Simulation summary

## cesium magnesium hydride Cs2MgH4 in I4/mmm, -1.2% equibiaxial strain in (100)
DFT-PBEsol results
remark: without LO-TO splitting
highest phonon wavenumber at q = 0 (without LO–TO splitting): 1052 cm-1

## Ga7P2As2Sb3 in R3m
PET-OMat-S (machine-learned potential) results
remark: without LO-TO splitting
highest phonon wavenumber at q = 0 (without LO–TO splitting): 334 cm-1